| formula | system | method | remark | N<sub>contacts</sub>/A for O(film)–W(electrode) [per nm²] | d<sub>min</sub>(O_film–W_electrode) [angstrom] | mean separation of film O and electrode W atoms in contact across the interface [angstrom] | N<sub>contacts</sub>/A for Zr(film)–W(electrode) [per nm²] | d<sub>min</sub>(Zr_film–W_electrode) [angstrom] | mean separation of film Zr and electrode W atoms in contact across the interface [angstrom] |
|---|---|---|---|---|---|---|---|---|---|
| MFM capacitor at V = 0 (film: Pca21 Hf<sub>0.5</sub>Zr<sub>0.5</sub>O<sub>2</sub> (001), both electrodes: W (110)) | 8 cation planes thick, ordered alloy, bcc W strained to fit the film, abrupt single-domain model, polarization counted from cubic fluorite, with Zr in place of all the outermost cations at its top interface, polarized away from the top interface, at the interface that the polarization points toward | r2SCAN+rVV10 | not checked against measurements | 8.8 | 2.02 | 2.09 | 15.1 | 2.82 | 3.26 |